Simulation summary

- ordered W0.5Mo0.5SeTe [P-6m2], Sb_Mo defect, 1 in every 4 substituted: rev-vdW-DF2 (remark: doubtful) net spin moment of the cell 0.150 μB, largest spin moment on one atom 0.041 μB
- ordered BiSbS1.5Te1.5, Pb_Sb defect (site 1 of 2) in a sheet, 1 in every 4 substituted: PBE (remark: doubtful) net spin moment of the cell 0.331 μB, largest spin moment on one atom 0.041 μB
- ordered Hf0.5Zr0.5O2 [I41/a], Ta_Hf defect, 1 in every 4 substituted: PBEsol (remark: doubtful: the moment doesn't fit the electron count, so bands are partly filled on this k-mesh) net spin moment of the cell 0.888 μB, largest spin moment on one atom 0.572 μB
- CsH2PO4 [P21/m], Si_P defect, 1 in every 4 substituted: PBE net spin moment of the cell 1 μB, largest spin moment on one atom 0.126 μB
- ordered InTe0.5Se0.5 [R3m], Zn_In defect (next to 1 In and 3 Te), (0001) biaxial strain ε_∥ = -4.5% (ordered-cell indexing), 12.5% Zn: PBE+D3(BJ) (remark: doubtful) net spin moment of the cell 0.329 μB, largest spin moment on one atom 0.049 μB
- ordered MoS0.75Se1.25 [P3m1], Nb_Mo defect (site 1 of 4), 1 in every 12 substituted: rev-vdW-DF2 (remark: doubtful) net spin moment of the cell 0.140 μB, largest spin moment on one atom 0.030 μB
- CdInAlO4 [R3m], Ag_Cd defect, 1 in every 4 substituted: LAK net spin moment of the cell 1 μB, largest spin moment on one atom 0.306 μB
- ordered Sc0.5In0.5N [P4/nmm], neutral V_N defect (next to 1 In and 5 Sc), supercell size: 32 atoms: PBEsol (remark: doubtful) net spin moment of the cell 0.339 μB, largest spin moment on one atom 0.055 μB
- BaZrO3 [I4/mcm], As substituting for O (site 1 of 2), 1 in 18: LAK (remark: doubtful) net spin moment of the cell 1 μB, largest spin moment on one atom 0.376 μB
- HfZrN2I2 [R3m], neutral Cu interstitial, 24-atom cell: PBEsol (remark: doubtful) net spin moment of the cell 0.000 μB, largest spin moment on one atom 0.000 μB
- SnPt2S6, As_S defect (next to 1 Pt and 2 Sn) in a sheet, 1 in every 18 substituted: r2SCAN (remark: doubtful) net spin moment of the cell 1 μB, largest spin moment on one atom 0.257 μB
- GaAl2B3N6 [Cm], neutral Al vacancy (4-fold site), 36-atom cell: r²SCAN+D4 (remark: doubtful: the moment doesn't fit the electron count, so bands are partly filled on this k-mesh) net spin moment of the cell 2.646 μB, largest spin moment on one atom 0.624 μB